Task: estimate the DFT (LDA) result for an ordered Mg0.25Zn0.75O(110) slab (space group #63) (thickness t = 11.0 Å).
Answer: valence band maximum below the vacuum level 5.72 eV

Q: What does hybrid DFT (HSE06) give for neutral v_Y in YSeF (space group #62) (24-atom supercell, referenced to the pure elements) (remark: doubtful: it includes the strain energy of another functional's geometry)?
A: The E_f is 8.96 eV.

Q: What does r2SCAN+D4 give for neutral v_Ba (8-fold site) in Ba4Mg5La (space group #123) (40-atom supercell, referenced to the pure elements) (remark: doubtful: it includes the strain energy of another functional's geometry)?
A: The E_f is 1.29 eV.

Task: estimate the HISS result for the (10-10) surface of SrPb2Te3 (space group P-3m1) (11.9 Å film) (remark: doubtful: it includes the strain energy of another functional's geometry).
Answer: γ_surf 0.47 J/m²

Q: What does OFR2 give for TiTaO4 (space group #13)?
A: The total magnetic moment per atom is 0.17 μB/atom.

Q: What does DFT (r2SCAN) give for Si_Al (site 1 of 2) in ordered W1.5Mo1.5Al (space group #25) (substituted fraction x = 1/8)?
A: The density of states within about 0.4 eV of the Fermi energy is 0.414 states/eV per atom.

Task: estimate the DFT (r2SCAN) result for WMn2Ga (space group #123).
Answer: total magnetic moment per atom 1.33 μB/atom

Q: What does PET-OMAD-S (machine-learned potential) give for Hf2Zn3 (space group Cmcm)?
A: The B0 is 109 GPa.

Q: What does DFT (r2SCAN) give for Nb substituting for Si in chalcopyrite MgSiP2 (space group I-42d) (1 in 10)?
A: The total magnetization of the cell is 0.998 Bohr magnetons and the maximum site-projected spin moment is 0.650 Bohr magnetons.

Task: estimate the hybrid DFT (HSE06) result for Te_S (site 4 of 4) in weissbergite (TlSbS2) (substituted fraction x = 1/16).
Answer: calculated maximum gap around the Fermi energy 1.399 eV and calculated E_LUMO − E_HOMO 1.399 eV
In the lab, undoped TlSbS2 (P-1) shows a band gap of 1.67 eV (direct).

Q: What does hybrid DFT (HSE06) give for P substituting for Sb (next to 4 Al) in In2Al3As3Sb2 (space group Imm2) (1 in 10) (remark: doubtful: it includes the strain energy of another functional's geometry)?
A: The energy of substitution is -0.73 eV.

Q: What does PET-OMAD-S (machine-learned potential) give for the (100) surface of ScRh2Si2 (space group I4/mmm) (5.9 Å film)?
A: The γ_surf is 2.14 J/m².

Q: What does DFT (r2SCAN) give for a LaPtGe2(001) slab (space group #63) (thickness t = 11.0 Å)?
A: The mean distance to the closest neighbouring atom is 2.670 Å, the height difference between the highest and lowest nuclei in the film is 9.212 Å and the shortest nearest-neighbor distance is 2.456 Å.

Task: estimate the HISS+SOC result for a freestanding sheet of Hf2Pt3S7Se3 (remark: doubtful).
Answer: valence band maximum below the vacuum level 6.29 eV

Task: estimate the MS-B86bl result for NbV2Mo (space group #123).
Answer: density of states within about 0.2 eV of the Fermi energy 1.310 states/eV per atom and Fermi velocity averaged over the Fermi surface 3.950 10⁵ m/s

Q: What does DFT (r2SCAN) give for Al_Mg (8-fold site) in Mg4Sc5Au (space group #123) (substituted fraction x = 1/16)?
A: The density of states within about 0.4 eV of the Fermi energy is 0.872 states/eV per atom.

Task: estimate the HSE12s result for a LaScSe2(11-20) slab (space group #166) (thickness t = 7.9 Å) (remark: doubtful: it includes the strain energy of another functional's geometry).
Answer: γ_surf 0.88 J/m²

Q: What does r2SCAN+D3(BJ)-ATM give for Cl substituting for S in Zr2AgS4 (space group Fd-3m) (1 in 32)?
A: The density of states within about 0.4 eV of the Fermi energy is 0.401 states/eV per atom.

Q: What does DFT-PBEsol give for a V3B4(010) slab (space group #71) (thickness t = 4.5 Å)?
A: The work function Φ is 4.63 eV.

Q: What does r2SCAN+D3(BJ) give for neutral v_Si in YTiSi2O7 (space group #5) (supercell size: 33 atoms)?
A: The total magnetization of the cell is 1 Bohr magnetons and the maximum site-projected spin moment is 0.585 Bohr magnetons.

Q: What does DFT (r2SCAN) give for the (100) surface of MnB (space group Cmcm) (8.7 Å film)?
A: The mean distance to the closest neighbouring atom is 1.960 Å, the height difference between the highest and lowest nuclei in the film is 7.556 Å and the shortest nearest-neighbor distance is 1.696 Å.

Task: estimate the hybrid DFT (HSE06) result for the (110) surface of MgPdAu6 (space group Fmmm) (7.0 Å film).
Answer: work function Φ 4.97 eV

Q: What does DFT (LDA) give for TaW2S3Se3 (space group #8) (remark: doubtful: it includes the strain energy of another functional's geometry)?
A: The E_f is -0.87 eV/atom.

Task: estimate the DFT-PBEsol result for a neutral Cu vacancy (site 3 of 4) in Pt2NiCu5 (space group Pmmm) (32-atom cell).
Answer: density of states within about 0.4 eV of the Fermi energy 0.965 states/eV per atom

Q: What does DFT-PBEsol give for IrWO4 (space group #109)?
A: The density of states within about 0.4 eV of the Fermi energy is 0.479 states/eV per atom.

Task: estimate the hybrid DFT (HSE06) result for a Ru4CuAl5(110) slab (space group #83) (thickness t = 9.3 Å).
Answer: calculated energy gap 0.00 eV

Task: estimate the DFT-PBEsol result for ScIrRuAs2 (space group #22).
Answer: volume 16.6 Å3/atom

Q: What does hybrid DFT (HSE06) give for neutral P_Ga (site 3 of 8) in ordered GaP0.625As0.375 (space group #156) (supercell size: 48 atoms)?
A: The calculated E_LUMO − E_HOMO is 0.559 eV.

Task: estimate the DFT (r2SCAN) result for an Y2ZnGa3(11-20) slab (space group #156) (thickness t = 6.5 Å).
Answer: γ_surf 1.30 J/m²

Task: estimate the hybrid DFT (HSE06) result for a (010)-oriented film of YPtAg (approximately 14 Å thick, indexed in the unit cell of the ordered structure).
Answer: density of states within about 0.2 eV of the Fermi energy 0.391 states/eV per atom

Q: What does DFT (r2SCAN) give for Hf8Si (space group #139)?
A: The unit cell dimension a is 9.386 Å and the c is 4.270 Å.

Q: What does DFT-PBEsol give for Si_C in Lu3TlC (space group #221) (substituted fraction x = 1/8)?
A: The energy of substitution is 2.38 eV.